compound; space group; system; functional; result
tetragonal BaHfZn2; No. 123; under uniaxial strain of +1% in the [110] direction; DFT-LDA; theoretical Eg 0.00 eV
hexagonal ZrCo6Ge3Si3; No. 187; under uniaxial strain of +0.8% in the [1-100] direction; GGA-PBEsol; mean atomic volume 12.3 Å3/atom
trigonal WMo3Se2Te6; No. 156; -; rev-vdW-DF2; theoretical direct gap Eg,dir 0.203 eV
Zr4InAlN2; P-6m2; -; GGA-PBEsol; formation energy per atom -1.23 eV atom⁻¹